## SiO2/Si(110), Si atom (bonded to 3 Si at 2.33 to 2.34 Å; 0.0 Å from the defect's centre; 1.0 Å into the Si from the interface) at a Si dangling bond (backed by three Si, a centre of the Pb family) (charge 0; spin moment 1 μB; 1.0 Å into the Si from the interface) in a stack
DFT-HSE06 results
remark: one small model of the interface
intrinsic-atomic-orbital (IAO) charge of Si (ground state): -0.09 e